Computed values

- HfTa5C5 (C2/m), dilute Ho solute: r²SCAN solution enthalpy ΔH_sol of holmium -0.12 eV, solution energy of Ho at the solubility limit 0.44 eV, ΔV per Ho atom 7.8 Å3